Q: What does TASK give for a nanosheet of ZrSe$_2$ in P6$_3$mc, #186 (2 monolayers)?
A: The mean electron mass is 0.43 electron masses.

Task: estimate the PBEsol result for a neutral O interstitial defect ($\mathrm{O_{i}}$) in Ta$_2$W$_3$MoN$_6$ in Cm, #8 (36-atom cell, μ$_i$ = μ$_i$(pure element)).
Answer: defect formation energy 3.62 eV

Q: What does r²SCAN+rVV10+SOC give for Pb substituting for In (site 1 of 2) in In4GaAlAs6 in C222 (1 in 8) (remark: doubtful: it includes the strain energy of another functional's geometry)?
A: The substitution energy is 1.52 eV.

Q: What does r2SCAN give for In$_2$Ir$_2$O$_7$ in Fd$\bar{3}$m, #227?
A: The energy of formation is -1.30 eV per atom.